We ran r2SCAN on r2SCAN+rVV10 geometries on an F atom (in a molecule with no bond to the surface; bonded to Cl; F-Cl 1.63 Å) of intact adsorbed ClF3 on fluorinated monoclinic HfO2(-111), with 18.3 F per nm² (coverage 0.76 per nm²) (remark: the surface is metastable, as it has a lower form; partly dissociated, with a bond stretched by over 18%; a bond of the surface opens; less sure, as electrons probably drifted into a level that the hole pulls down) and found that its Bader charge of F with the core hole (hole charge included) is 0.13 e and its increase in the adsorbate's Bader electron population with the core hole (an overestimate of the charge transfer) is 0.30.